Simulation summary

With hybrid DFT (HSE06), we obtain for a vacancy of O next to a vacancy of O in hexagonal La2O3 [P-3m1] (charge +1, spin 1/2, on the O site with 6 La at a mean 2.73 Å and the O site with 4 La at a mean 2.39 Å, about Cs symmetry, nucleus: La with 6 O at 2.33 to 2.74 Å, 6.69 Å from the atom with the most spin) (remark: hardly checked against measurements for such a metal; the orbital term is left out, and may be large; the isotropic part lacks core polarization) a principal ¹³⁹La hyperfine coupling of smallest magnitude of 67.3 MHz, an intermediate-magnitude principal value of the ¹³⁹La hyperfine tensor of 67.7 MHz and an eigenvalue of the ¹³⁹La hyperfine interaction tensor with the largest absolute value of 111 MHz.